Calculated properties

1. KCaHf2O6 (Cmmm): r2SCAN E_f -3.21 eV atom⁻¹
2. rhombohedral Ti₂NiAl₃ (R3̄m, rhombohedral), on the lattice of Hf2NiAl3: HSE06 calculated bandgap 0.00 eV
3. Fe5Sn (P-3m1): r2SCAN electronic density of states near the Fermi level (within about 0.2 eV) 0.521 states/eV per atom, spin polarisation near the Fermi level -34.78 %, maximum atom-resolved spin moment 2.852 μB
4. tetragonal Nd₂MnReGa₂ (P4̄m2, tetragonal): PET-OMat-S (machine-learned potential) E_f -0.21 eV atom⁻¹
5. tetragonal LaPt₂Ni (P4/mmm, tetragonal): r2SCAN+SOC electronic density of states near the Fermi level (within about 0.2 eV) 0.768 states/eV per atom
6. trigonal HgAsSb (P3m1, trigonal), +1% biaxial strain in the (0001) plane: HSE06 ⟨σ_∥⟩ (tension positive) 0.723 GPa
7. tetragonal manganese(II) nitride (Mn₃N₂) (I4/mmm, tetragonal), +1% biaxial strain in the (001) plane: PBEsol (remark: not the ground state) magnetic moment 1.31 Bohr magnetons per atom
8. rhombohedral ordered In₀.₆Al₀.₄P₀.₆As₀.₄ (R3m, rhombohedral): PET-OMAD-S (machine-learned potential) frequency of the lowest Γ-point optical mode (negative values denote imaginary frequencies) 36.25 cm^-1
9. cubic Mn₃Pt (Pm3̄m, cubic), spins up-up-down: r2SCAN magnetic moment 0.83 Bohr magnetons per atom
10. cubic NpSn₃ (Pm3̄m, cubic), +3% biaxial strain in the (001) plane: LDA electronic density of states near the Fermi level (within about 0.4 eV) 1.751 states/eV per atom, maximum atom-resolved spin moment 3.659 μB, E_strained − E_unstrained 14.52 meV per atom, ⟨σ_∥⟩ (tension positive) 2.997 GPa [experimental value: unstrained NpSn3 (Pm-3m): ordered moment = 0.28 μB (for Np)]
11. tetragonal plutonium diselenide (PuSe₂) (P4/nmm, tetragonal): MACE-MPA-0 (machine-learned potential) average volume per atom 23.0 Å3/atom
12. rhombohedral GeCl₃ (R3̄, rhombohedral), at 2 GPa: PBEsol0 calculated bandgap 5.60 eV
13. CAsF5N2OTe2 (P21/c): SevenNet-0+D3(BJ) (machine-learned potential) (remark: doubtful: it relaxed to a cell whose proportions differ from the given one's by over 8%) average volume per atom 15.2 Å3/atom
14. tetragonal MnCoAl₂ (P4/mmm, tetragonal): PBEsol magnetic moment 0.38 Bohr magnetons per atom
15. Co4Ru5 (I4/mmm), +2% uniaxial strain along [110], other dimensions held: PET-MAD-S 1.6 (machine-learned potential) E_strained − E_unstrained 6.037 meV per atom, longitudinal stress in uniaxial tension (+) or compression (−) 7.950 GPa
16. trigonal TiZrTaSe₆ (P3m1, trigonal): PET-OMat-S (machine-learned potential) (remark: doubtful: it includes the strain energy of another functional's geometry) E_f -1.05 eV atom⁻¹